Calculated properties

Crystal  Theory  Result
single Sb_ad on clean Al2O3(0001) (α phase)  r2SCAN+rVV10  dTS(ad–O), shortest, lowest-barrier hop 2.51 Å; height above the topmost atom of the clean surface at the saddle point of the lowest-barrier hop 2.05 Å; Bader partial charge at the lowest-barrier hop's transition state -0.02 e; absolute Hirshfeld spin moment of the adatom at the saddle point of the easiest hop 0.81 Bohr magnetons
one Al adatom on the clean monoclinic ZrO2(-111) surface  r2SCAN+rVV10  adatom–O bond length (shortest) at the most stable site 1.89 Å; adatom z coordinate at its ground-state site, with the clean surface's topmost atom at z = 0 0.80 Å; Bader charge at the most stable site 0.94 e; absolute Hirshfeld spin moment of the adatom at its most stable site 0.41 Bohr magnetons